{"formula": "(0001)-oriented wurtzite-phase ZnO, surface-hydroxylated to 5.6 bridging OH groups/nm²", "case": "surface Zn atom (bonded to 4 O, and to O of the adsorbate; 1.2 Å below the adsorbate-free surface's top heavy atom; one of 2 alike) beside intact adsorbed hexafluoroacetylacetone (enol), at a coverage of 0.92/nm²", "xc": "r²SCAN ΔSCF on r²SCAN+rVV10 geometries", "remark": "its lab check passed, but had no case like this; the slab has an unscreened polarization field; a bond of the surface opens", "relaxation contribution to the Zn 2p3/2 chemical shift with respect to the substrate peak [eV]": 0.30}